| Compound | Symmetry | Theory | Result |
|---|---|---|---|
| Cr2 Ge1 Ru1 | F-43m | r2SCAN meta-GGA | highest magnetic moment on any atom 2.89 μ_B; spontaneous magnetization 0.01 T; absolute value of the spin polarization at EF 91 %; energetic preference for ferromagnetism over the lowest-lying alternative ordering -338 meV per magnetic atom |
| CaBe(CO3)2 | I-42d | HSE06 hybrid DFT | atomic volume 10.3 Å3/atom |
| Rb3TiCl4F2 | I4/mmm | r2SCAN+rVV10 | density 2.94 g cm⁻³; E_compound − E_competing phases 19 meV per atom; cohesive energy Ec 4.06 eV/atom |
| CsCl-type LaTl | Pm-3m | the RPA on formation and cohesion (on PBEsol's orbitals) | RPA formation energy -0.47 eV/atom |